Simulation summary

Crystal; System; Method; Remark; ²⁷Al nuclear quadrupole coupling constant (NQCC) [MHz]
AlN; Ca–vacancy defect pair (Ca_Al–V_N), charge -1, spin 1/2, about C1 symmetry, nucleus: Al with 3 N at 1.88 to 1.94 Å, 3.17 Å from the atom with the most spin; DD-PBE0 on HSE06 geometries; the sign means little, as η is near 1; 4.24